Computed values

Zn2Mg5O7 (I4/mmm) / rigid-ion Morse (force field) / C44 109.9 GPa
Pb3SeO6 (Cmcm), at 3 GPa / HSE06@PBE / calculated bandgap energy 2.93 eV
MgSe (P6_3mc) / DFT-PBE / V/N 26.9 Å³ per atom
MgCdS2 (P3m1), -3% uniaxial strain along [11-20] / GW (G0W0@PBE) / calculated minimum direct energy gap 3.073 eV